Calculations on FeOCl2 (No. 1) with r2SCAN+U yield an E_f of -1.07 eV atom⁻¹.
With r²SCAN, we obtain for Sc3NiPt2Sn3 (No. 189) an E_f of -0.97 eV atom⁻¹.
With r²SCAN, we obtain for K4Li2Pr4Bi5 (No. 164) an E_f of -0.81 eV atom⁻¹.
With PBEsol, we obtain for K2CdZnF6 (No. 225) an E_f of -2.48 eV atom⁻¹.
Calculations on CaAl2S4 (No. 82) with HSEsol yield an E_f of -1.54 eV atom⁻¹.
With r²SCAN, we obtain for Cu5Pd2O8 (No. 71) an E_f of -0.64 eV atom⁻¹.
Calculations on Y6NiZn2 (No. 71) with r²SCAN yield an E_f of -0.25 eV atom⁻¹.
With r2SCAN+U, we obtain for MoO2 (C2/m) an E_f of -1.98 eV atom⁻¹. As measured, MoO2 (monoclinic, P21/c) has a formation enthalpy of -586 kJ/mol (298 K).
With r2SCAN+U, we obtain for cubic spinel Co2MnO4 an E_f of -1.50 eV atom⁻¹.
Calculations on Au4IrO4 (No. 12) with r²SCAN yield an E_f of 0.07 eV atom⁻¹.
Calculations on Cr2C (No. 58) with PBE yield an E_f of -0.11 eV atom⁻¹.
With r2SCAN+U+rVV10, we obtain for CoWI5 (No. 12) an E_f of -0.22 eV atom⁻¹.
Calculations on AgFeCl5 (No. 2) with r2SCAN+rVV10 yield an E_f of -0.87 eV atom⁻¹.
Calculations on millerite (NiS) (R3m) with r²SCAN yield an E_f of -0.45 eV atom⁻¹. Experimentally, NiS (R3m) has a formation enthalpy of -82 kJ/mol (millerite, 298.15 K).
With PBE, we obtain for Ta3W3B2P4 (Amm2) (no spin) an E_f of -0.60 eV atom⁻¹.
Calculations on Zr2NbMoCl2 (No. 99) with rev-vdW-DF2 yield an E_f of -0.77 eV atom⁻¹.